## ordered Ag2GeS2Te0.5Se0.5 in Cm, ε_biax = +2% in the (001) plane
AM05 results
m_e*: 0.09 m0